First-principles data

Al2MoTi3 (space group P-3m1, no. 164), -0.75% strain applied along the [0001] axis / MS-B86bl / E_strained − E_unstrained: 1.031 meV per atom / uniaxial stress (+ tensile, − compressive): -2.368 GPa
NiRhTi4 (space group P4/mmm, no. 123), -3% biaxial (001) strain at constant perpendicular cell length / PBEsol / E_strained − E_unstrained: 36.03 meV per atom / mean in-plane stress σ∥ (positive = tensile): -13.25 GPa
BeGa2Te4 (space group I-4, no. 82), +2% equibiaxial strain in (001) / PBEsol / E_strained − E_unstrained: 4.163 meV per atom / mean in-plane stress σ∥ (positive = tensile): 1.244 GPa
Cr3C2 (space group Cmcm), +1% biaxial strain in the (001) plane / PET-MAD-S 1.6 (machine-learned potential) / E_strained − E_unstrained: 2.708 meV per atom / mean in-plane stress σ∥ (positive = tensile): 4.802 GPa
Cd4Hg2SSeTe4 (space group C222, no. 21), -0.5% equibiaxial strain in (001) / r²SCAN / E_strained − E_unstrained: 0.263 meV per atom / mean in-plane stress σ∥ (positive = tensile): -0.204 GPa
CaMnSb2 (space group P4/nmm, no. 129), +3% equibiaxial strain in (001) / SevenNet-l3i5 (machine-learned potential) / E_strained − E_unstrained: 9.682 meV per atom / mean in-plane stress σ∥ (positive = tensile): 2.003 GPa
Cl2GeLa2 (space group R-3m, no. 166), +2.4% equibiaxial strain in (0001) / r²SCAN+D3(BJ) / E_strained − E_unstrained: 9.376 meV per atom / mean in-plane stress σ∥ (positive = tensile): 2.088 GPa
CoRh3Cu4Al8 (space group Imm2), +1.5% biaxial strain in the (001) plane, other dimensions held / r²SCAN (remark: doubtful) / E_strained − E_unstrained: 7.306 meV per atom
Bi3SbSeTe5 (space group Pm, no. 6), +1% biaxial (001) strain at constant perpendicular cell length / r²SCAN+D3(BJ) / E_strained − E_unstrained: 1.804 meV per atom / mean in-plane stress σ∥ (positive = tensile): 0.869 GPa
ZrSiS (space group P4/nmm), -3% biaxial strain in the (110) plane, other dimensions held / PBEsol / E_strained − E_unstrained: 37.72 meV per atom / mean in-plane stress σ∥ (positive = tensile): -13.05 GPa
C2H6Cl5TaTe (space group Cmc2_1, no. 36), sheared by +3.6% between the [010] and [001] axes / rVV10 / E_strained − E_unstrained: 0.465 meV per atom / stress in shear: 0.238 GPa
wurtzite InP (space group P63mc), +0.75% shear strain between [0001] and [1-100] / Vashishta (force field) / E_strained − E_unstrained: 0.139 meV per atom / stress in shear: 0.230 GPa
Hf2Pd12ScTi (space group I4/mmm, no. 139), -1.5% strain applied along the [100] axis / SevenNet-0 (machine-learned potential) / E_strained − E_unstrained: 1.505 meV per atom / uniaxial stress (+ tensile, − compressive): -2.083 GPa
Si-III, [001] axis strained by +3.6%, remaining dimensions unchanged / MS0 / E_strained − E_unstrained: 14.48 meV per atom / uniaxial stress (+ tensile, − compressive): 7.039 GPa
Mg8SSe7 (space group P3m1, no. 156), -1.5% equibiaxial strain in (0001) / PET-OMat-S (machine-learned potential) / E_strained − E_unstrained: 2.930 meV per atom / mean in-plane stress σ∥ (positive = tensile): -1.200 GPa
IrRhV2 (space group Cmmm, no. 65), sheared by +5.4% between the [100] and [001] axes / PET-MAD-S 1.6 (machine-learned potential) / E_strained − E_unstrained: 10.61 meV per atom / stress in shear: 4.670 GPa
NiO4Zn2 (space group Imma, no. 74), -0.75% equibiaxial strain in (010) / r²SCAN / E_strained − E_unstrained: 1.209 meV per atom / mean in-plane stress σ∥ (positive = tensile): -2.353 GPa
K4HgP2 (space group R-3m), +1% biaxial strain in the (11-20) plane / LDA / E_strained − E_unstrained: 0.916 meV per atom / mean in-plane stress σ∥ (positive = tensile): 0.438 GPa
NiV3 (space group Pm-3n, no. 223), +1.2% equibiaxial strain in (001) / MACE-MPA-0 (machine-learned potential) / E_strained − E_unstrained: 3.131 meV per atom / mean in-plane stress σ∥ (positive = tensile): 3.200 GPa
Mn2Ni3 (space group R-3m, no. 166), -3.6% equibiaxial strain in (10-10) / PBEsol (remark: doubtful: the reference from which the result counts may be unsound) / E_strained − E_unstrained: 37.28 meV per atom
I4KSb (space group C2/m, no. 12), +1.5% equibiaxial strain in (100) / MACE-MPA-0+D3(BJ) (machine-learned potential) / E_strained − E_unstrained: 1.185 meV per atom / mean in-plane stress σ∥ (positive = tensile): 0.271 GPa
orthorhombic perovskite O3SrZr (space group Pnma, no. 62), +3% biaxial (100) strain at constant perpendicular cell length / r²SCAN / E_strained − E_unstrained: 27.52 meV per atom / mean in-plane stress σ∥ (positive = tensile): 9.879 GPa
Cu6InSn (space group P-6m2, no. 187), -1.5% equibiaxial strain in (0001) / PET-OMat-S (machine-learned potential) / E_strained − E_unstrained: 3.474 meV per atom / mean in-plane stress σ∥ (positive = tensile): -2.590 GPa
scheelite O4ScV, [110] axis strained by -2.4%, remaining dimensions unchanged / PBEsol / E_strained − E_unstrained: 4.960 meV per atom / uniaxial stress (+ tensile, − compressive): -6.083 GPa
AlMnRuZr (space group F-43m, no. 216), -0.8% strain applied along the [001] axis / PET-OMat-S (machine-learned potential) / E_strained − E_unstrained: 0.490 meV per atom / uniaxial stress (+ tensile, − compressive): -1.224 GPa
Au5Pt (space group P-62m, no. 189), -3% strain applied along the [1-100] axis / PBEsol (remark: doubtful) / E_strained − E_unstrained: 8.932 meV per atom
Bi4SSe7 (space group Cm, no. 8), -2.4% strain applied along the [010] axis / GFN1-xTB (tight binding) / E_strained − E_unstrained: 2.629 meV per atom / uniaxial stress (+ tensile, − compressive): -1.548 GPa
Ag2BaF8Ir (space group P2/m, no. 10), +4.5% biaxial (100) strain at constant perpendicular cell length / SevenNet-0 (machine-learned potential) / E_strained − E_unstrained: 17.97 meV per atom / mean in-plane stress σ∥ (positive = tensile): 3.466 GPa
Hf3PtS2Se6 (space group P2/m, no. 10), +0.5% strain applied along the [010] axis / PET-OMat-S+D3(BJ) (machine-learned potential) / E_strained − E_unstrained: 0.210 meV per atom / uniaxial stress (+ tensile, − compressive): 0.604 GPa
montroydite (HgO), +1.5% strain applied along the [100] axis / PET-OMat-S+D3(BJ) (machine-learned potential) / E_strained − E_unstrained: 0.998 meV per atom / uniaxial stress (+ tensile, − compressive): 1.249 GPa
Ba5S6Sn (space group C2/m, no. 12), +1.5% equibiaxial strain in (100) / r²SCAN / E_strained − E_unstrained: 2.868 meV per atom / mean in-plane stress σ∥ (positive = tensile): 1.021 GPa
Ag5LaSe4 (space group C2/m, no. 12), -0.8% equibiaxial strain in (100) / SG4 / E_strained − E_unstrained: 0.455 meV per atom / mean in-plane stress σ∥ (positive = tensile): -0.411 GPa